At the r²SCAN level, IrF4 [P212121] shows a K/G of 1.71, a longitudinal sound velocity of 3.34 km/s, a transverse speed of sound of 1.91 km/s, a Debye sound velocity v_D of 2.13 km/s, a θ_D of 273 K and a theoretical minimum κ_L of 0.74 W m⁻¹ K⁻¹.